- CaF2 [Fm-3m], As on Ca's site: DD-RSH-CAM (remark: this charge state isn't settled) nearest-neighbor As-Ca distance (charge state -4) 2.77 Å, magnitude of the As displacement from its lattice site for defect charge -4 1.23 Å, nearest-neighbor As-Ca distance (charge state -5) 2.90 Å, magnitude of the As displacement from its lattice site for defect charge -5 1.15 Å